Crystal  Symmetry  Case  Functional  Remark  Vacuum work function [eV]  experimental value
TaSi2  I4/mmm  (001) surface, 8.2 Å film  DFT-PBEsol  -  4.19  TaSi2 (P6222): work function 4.71 eV (298 K)
rock-salt LaAs  Fm-3m  (110) surface, 10.9 Å film  DFT-PBE  -  3.34  -
CuSnO$_{2}$  P4mm, #99  two-dimensional structure, layer count 3  DFT (LDA)  doubtful  5.26  -
TiNb2CN2  I4mm  (110) surface, 6.6 Å film  DFT-PBE  -  3.13  -
ZrCs$_{2}$PAs  Immm, #71  (100) face, thickness t = 7.8 Å  DFT-PBE  -  2.85  -
Pb$_{7}$La$_{3}$  Cmmm, #65  (100) face, thickness t = 9.5 Å  DFT (LDA)  -  3.77  -
Bi-I  -  (0001) face, thickness t = 15.5 Å  PBEsol+SOC  -  3.97  Bi (R-3m): work function 4.22 eV (photoelectric)
Ru$_{2}$WZr$_{3}$Si$_{3}$  Amm2, #38  (010) face, thickness t = 17.8 Å  DFT-r2SCAN  -  3.94  -
TaNbAsP  Imm2  (010) surface, 6.8 Å film  DFT-r2SCAN  -  4.77  -
CoFeB$_{2}$  Pmc2$_{1}$, #26  (010) face, thickness t = 11.7 Å  DFT-PBEsol  -  4.76  -
CsCl-type FeCo  -  (110) face, thickness t = 5.9 Å  DFT-PBEsol  -  5.02  -
FeB-type HfSi  -  (100) face, thickness t = 13.7 Å  DFT (LDA)  -  2.65  -
NbS  P-6m2  (11-20) surface, 8.2 Å film  DFT-PBEsol  -  4.08  -
NiPdGe$_{2}$  Pmn2$_{1}$, #31  (100) face, thickness t = 7.0 Å  DFT-PBEsol  -  4.61  -
AlAg  R$\bar{3}$m, #166  (11$\bar{2}$0) face, thickness t = 5.9 Å  optB88-vdW  -  4.21  -
WMoTe$_{4}$  -  two-dimensional structure  DFT-r2SCAN  -  4.62  -
GaSe  -  neutral Ga-on-Se antisite in a sheet, 36-atom cell  DFT-PBEsol  doubtful  4.97  -
Cu  -  (0001)-oriented slab, ~13 Å thick, outermost Cu replaced by Ir  DFT-PBEsol  -  5.83  -
hcp Pt  -  (11$\bar{2}$0) face, thickness t = 6.9 Å  RPBE  -  4.65  Pt (Fm-3m): work function 5.3 eV (electrode metal)
SiC  P6$_{3}$/mmc, #194  (10$\bar{1}$0) face, thickness t = 12.4 Å  DFT-PBEsol  -  6.00  SiC (6H, P63mc): work function 4.7 eV (300 K, n-type)
FeB-type TiSi  -  (010) face, thickness t = 9.1 Å  DFT-PBE  -  3.90  -
Pt$_{2}$GeSi  Pmc2$_{1}$, #26  (010) face, thickness t = 6.0 Å  WC  -  4.82  -
W3MoSi8  Cmmm  (010) surface, 7.9 Å film  DFT (LDA)  -  4.64  -
InNiAg  I4mm, #107  (100) face, thickness t = 7.9 Å  DFT-r2SCAN  -  4.22  -
Ti$_{2}$STe$_{2}$Se  -  two-dimensional structure  DFT (LDA)  -  5.25  -
RuHf  -  (110)-oriented slab, ~9 Å thick, outermost Hf replaced by Al  DFT-PBEsol  -  4.48  -
NbMoS4  Cm  sheet, 1 layer  DFT-r2SCAN  -  6.18  -
VPtSe2Te2  Cm  two-dimensional structure, layer count 2  PBE+D3(BJ)  -  4.59  -
Li$_{3}$As  Pm$\bar{3}$m, #221  (111) face, thickness t = 9.1 Å  DFT-PBEsol  -  3.78  -
Ti  -  (001)-oriented slab, ~12 Å thick, outermost Ti replaced by Fe  DFT-PBE  -  4.11  -
NiPtGeSi  Pmn2$_{1}$, #31  (100) face, thickness t = 3.5 Å  DFT-r2SCAN  -  4.94  -
Al$_{2}$NiTa  I$\bar{4}$m2, #119  (100) face, thickness t = 7.6 Å  vdW-DF2  -  3.92  -